With PBEsol (partly with r2SCAN force constants) + T-matrix and Boltzmann transport, we obtain for Cr on Hf's site in monoclinic HfO2 (P21/c) (charge -1, 3 unpaired electrons, no free-carrier scattering, 1e20 defects/cm³, averaged over directions) (remark: the same calculation in r2SCAN missed its lab check on dopants that give free carriers; the defect's scattering is probably a little low; leaves out scattering by the defect's spin or reorientation; the host's anharmonic force constants fit less well than usual) a reduction of the lattice thermal conductivity at 300 K of 9.9 % and an added thermal resistivity at 300 K of 8.4 m K/kW.
With PBEsol (partly with r2SCAN force constants) + T-matrix and Boltzmann transport, we obtain for an In_{C} center in 3C-silicon carbide (No. 216) (1 × 10^20 defects per cm^3, each with charge +1 and 2 unpaired electrons, no phonon scattering by free carriers) (remark: the same calculation in r2SCAN missed its lab check on dopants that give free carriers; the defect's scattering is probably a little low; leaves out scattering by the defect's spin or reorientation; may not be converged in the phonon mesh; rough, as its electronic state depends on the k-points) a reduction of the lattice thermal conductivity at 300 K of 73 % and an added thermal resistivity at 300 K of 5.6 m K/kW.
With r2SCAN + T-matrix and Boltzmann transport, we obtain for a Ta_{i} center in silicon-I (1 × 10^20 defects per cm^3, each with charge +2 and 3 unpaired electrons, no phonon scattering by free carriers) (remark: this method missed its lab check on dopants that give free carriers; leaves out scattering by the defect's spin or reorientation) a reduction of the lattice thermal conductivity at 300 K of 71 % and an added thermal resistivity at 300 K of 15 m K/kW.
With HSE06 (partly with r2SCAN force constants) + T-matrix and Boltzmann transport, we obtain for a Cr_{In} center in bixbyite indium sesquioxide (In site with C2 symmetry, neutral charge state, 3 unpaired electrons, defect concentration 1×10²⁰ cm⁻³) (remark: the same calculation in r2SCAN missed its lab check; leaves out scattering by the defect's spin or reorientation) a reduction of the lattice thermal conductivity at 300 K of 3.9 % and an added thermal resistivity at 300 K of 3.2 m K/kW.